Calculated properties

compound & theory & surface energy per unit area [J m⁻²] \\
\hline
cubic perovskite KO3Pa (100) & r²SCAN & 0.91 \\